Simulation summary

formula & symmetry & case & method & surface energy per unit area [J m⁻²] \\
\hline
Co2Fe8Ba3K2As10 & C2/m & (101) slab & r2SCAN & 1.01 \\
NiCrGdSmSi4 & Pmmn & (011) slab & r2SCAN & 1.49 \\